Calculated properties

According to DFT-PBEsol, the (001) facet of Pt1 Zn1 (P2_13) (t_film = 7.3 Å) has a vacuum work function of 5.00 eV.

At the DFT-PBEsol level, the (001) facet of FeSi-type manganese monosilicide (t_film = 6.8 Å) shows a vacuum work function of 4.20 eV.

At the RPBE level, the (010) surface of marcasite FeTe2 (Pnnm) (12.5 Å film) (remark: doubtful) shows a vacuum work function of 4.62 eV.

According to DFT-PBE, the (100) facet of Ni1 Pt2 Te3 (C2/m) (t_film = 8.3 Å) has a vacuum work function of 4.69 eV.